Zn4SbPI2 (space group #121) (temperature: 900, bands: hse06, carriers: electrons, doping: 19) was studied in AMSET without the carriers' screening of phonons (r²SCAN's bands fitted to HSE06's, with spin-orbit coupling), where its electron mobility at 900 K (AMSET) equals 22 cm2/V·s, its electron mobility μe at 900 K along the second-highest-mobility axis (AMSET) equals 19 cm2/V·s, its fraction of electron scattering due to polar phonons in the pure crystal at 900 K equals 97 %, its 1/τ_POP (electrons, pure crystal, 900 K) equals 201.8 per ps, its AMSET-calculated mobility at 900 K for an electron concentration of 10¹⁹ cm⁻³ equals 20 cm2/V·s and its n-type electrical conductivity from AMSET at a carrier density of 10¹⁹ cm⁻³ and T = 900 K equals 32 S/cm.
Within AMSET without the carriers' screening of phonons (r²SCAN's bands fitted to HSE06's, with spin-orbit coupling), Sr4PtBi2 (space group #122) (temperature: 900, bands: hse06, carriers: electrons, doping: 19) is found to have an electron mobility at 900 K (AMSET) of 5 cm2/V·s, an electron mobility μe at 900 K along the second-highest-mobility axis (AMSET) of 3 cm2/V·s, a fraction of electron scattering due to polar phonons in the pure crystal at 900 K of 94 %, a 1/τ_POP (electrons, pure crystal, 900 K) of 337.4 per ps, an AMSET-calculated mobility at 900 K for an electron concentration of 10¹⁹ cm⁻³ of 5 cm2/V·s and an n-type electrical conductivity from AMSET at a carrier density of 10¹⁹ cm⁻³ and T = 900 K of 14 S/cm.